* bare Ge(100), with buckled dimers (p(2×2)), surface Ge atom (bonded to 3 Ge, and to Co of the adsorbate; 0.5 Å below the adsorbate-free surface's top heavy atom) beside intact adsorbed dicobalt hexacarbonyl tert-butylacetylene, coverage 0.78 per nm²: r2SCAN+rVV10 (remark: partly dissociated, with a bond stretched by over 18%) shortest Ge-Ge bond distance 2.45 Å, max. Ge-Ge bond distance 2.47 Å, Ge–Co(ads) bond length 2.47 Å